| Crystal | Symmetry | Theory | Plasma energy [eV] | rms band velocity at the Fermi level [×10⁵ m/s] | Electrical resistivity times electron MFP [×10⁻¹⁶ Ω m²] | ħω_p,min [eV] | Maximum plasma energy ħω_p [eV] | Resistivity × MFP along the best axis [×10⁻¹⁶ Ω m²] |
|---|---|---|---|---|---|---|---|---|
| La2CoAuN | P4/mmm | DFT (r2SCAN) | 3.38 | 4.07 | 18.8 | 3.08 | 3.90 | 13.9 |
| rhombohedral IrPd3Se8 | R-3m, No. 166 | r2SCAN+rVV10 | 2.20 | 3.39 | 38.1 | 1.57 | 2.46 | 31.1 |
| rhombohedral Ag7Se6Sn | R3, No. 146 | DFT (r2SCAN) | 1.93 | 2.09 | 29.7 | 1.02 | 2.25 | 22.5 |
| monoclinic Au2Bi3 | P2_1/m, No. 11 | r2SCAN+rVV10 | 5.17 | 8.25 | 15.9 | 3.91 | 5.79 | 13.1 |